DFT-PBEsol predicts that the Nb-Ru-Al compound Nb2Ru5Al [No. 47] has an electronic density of states near the Fermi level (within about 0.2 eV) of 0.874 states/eV per atom.
DFT (LDA) predicts that Hf2TiSe3Te3 [Cm] has an electronic density of states near the Fermi level (within about 0.2 eV) of 0.285 states/eV per atom.
DFT-PBEsol predicts that the W-Co compound WCo2 [No. 227] (ferromagnetic configuration) has an electronic density of states near the Fermi level (within about 0.2 eV) of 1.623 states/eV per atom, a spin polarisation of the electronic states near the Fermi level of -7.96 % and a highest spin magnetic moment among all atomic sites of 0.157 μB.
DFT (r2SCAN) gives TiNb3C2P2 [No. 156] an electronic density of states near the Fermi level (within about 0.2 eV) of 0.269 states/eV per atom.
DFT-PBEsol predicts that the Mn-Ag compound MnAg2 [No. 12] ((010) in-plane biaxial strain of +0.5%) has an electronic density of states near the Fermi level (within about 0.2 eV) of 0.567 states/eV per atom, a highest spin magnetic moment among all atomic sites of 3.779 μB, an E_strain of 0.204 meV/atom and an average in-plane stress (σxx + σyy)/2 (tensile > 0) of 0.386 GPa.
DFT (LDA) predicts that ZnP2 (zinc phosphide) [No. 160] ((11-20) in-plane biaxial strain of +1%, no out-of-plane cell relaxation) has an electronic density of states near the Fermi level (within about 0.2 eV) of 0.329 states/eV per atom, an average vF of 9.340 10⁵ m/s, an E_strain of 2.263 meV/atom and an average in-plane stress (σxx + σyy)/2 (tensile > 0) of 2.283 GPa.
vdW-DF2 gives the La-Pd-Ag compound La4PdAg3 [No. 25] ((001) in-plane biaxial strain of +1.5%) an electronic density of states near the Fermi level (within about 0.2 eV) of 1.062 states/eV per atom.
DFT (LDA) predicts that MnCdGe2As4 [No. 82] has an electronic density of states near the Fermi level (within about 0.2 eV) of 0.170 states/eV per atom, a spin polarisation of the electronic states near the Fermi level of -29.89 % and a highest spin magnetic moment among all atomic sites of 3.933 μB.
LDA+U gives LaNd2SnO [P4/mmm] (+1% biaxial strain in the (001) plane) (remark: doubtful) an electronic density of states near the Fermi level (within about 0.2 eV) of 0.902 states/eV per atom.
OFR2 gives YPd6Sb (yttrium palladium antimonide) [No. 123] (uniaxially strained by -2.4% along [001]) an electronic density of states near the Fermi level (within about 0.2 eV) of 0.425 states/eV per atom.
optB88-vdW predicts that CoMo2Si2 (cobalt molybdenum silicide) [No. 12] (constrained to the CoTi2Si2 lattice) has an electronic density of states near the Fermi level (within about 0.2 eV) of 0.887 states/eV per atom.
hybrid DFT (HSE06) gives the Nb-Ti-Ta compound Nb2TiTa5 [No. 44] an electronic density of states near the Fermi level (within about 0.2 eV) of 1.044 states/eV per atom.
BEEF-vdW predicts that the Pt-Ni-Au compound Pt5Ni4Au [No. 123] has an electronic density of states near the Fermi level (within about 0.2 eV) of 1.220 states/eV per atom, a spin polarisation of the electronic states near the Fermi level of -46.53 % and a highest spin magnetic moment among all atomic sites of 0.710 μB.
OFR2 gives W2RuNi2Si4 [P3m1] an electronic density of states near the Fermi level (within about 0.2 eV) of 0.427 states/eV per atom.
DFT (r2SCAN) predicts that TlInS (thallium indium sulfide) [No. 12] has an electronic density of states near the Fermi level (within about 0.2 eV) of 0.113 states/eV per atom.
DFT (LDA) gives MgCdCu2O4 (magnesium cadmium copper oxide) [No. 65] an electronic density of states near the Fermi level (within about 0.2 eV) of 0.393 states/eV per atom.